Simulation summary

TiGe3N4O2 (space group P1) / HSE / longitudinal wave velocity of the polycrystalline aggregate: 6.381 km s⁻¹ / speed of sound (shear waves, polycrystal): 3.671 km s⁻¹ / θ$_D$ from elastic constants: 496.4 K
kullerudite (nickel diselenide) / r2SCAN+rVV10 / density of electronic states g(E) within roughly 0.2 eV on either side of the Fermi level: 0.593 states/eV per atom